formula & case & method & remark & ΔE$_{seg}$ for the most stable segregation site, bulk Cu substitutional reference (negative = attractive) [eV] \\
\hline
Zn at the Σ5 (210)[001] symmetric tilt grain boundary in fcc Cu & one solute atom per 0.86 nm² & GGA-PBEsol & the same calculation in r2SCAN missed its lab check & -0.17 \\